rutile-type silica(101) surface (slab thickness = 4.5 Å) was studied in GGA-PBEsol, where its valence band maximum below the vacuum level equals 7.59 eV. Experimentally, SiO2 (amorphous) has an ionisation energy of 9.4 eV.

Within HSE, a neutral nitrogen monovacancy (V_{N}) in GeSi₂N₄ (I4̄2d) (28-atom host supercell) is found to have a calculated largest gap near E_F of 1.388 eV, a calculated energy gap between occupied and unoccupied states of 0.808 eV, a net μ_spin per cell of 0.998 Bohr magnetons and a largest single-site spin moment (m_max) of 0.226 Bohr magnetons.